[Zr(C2F3O2)(OH)3(H2O)2](aq), distorted octahedral, singlet, ligand bound by 1 carboxyl O; ligand, in any protonation state: trifluoroacetate by ωB97M-V/SMD//B3LYP-D4 with no outer waters → Wiberg bond order from Zr to the ligand's carboxyl O 0.38, lowest Wiberg bond order from Zr to hydroxide 0.88, highest Wiberg bond order from Zr to hydroxide 0.89, lowest Wiberg bond order from Zr to water 0.28, highest Wiberg bond order from Zr to water 0.32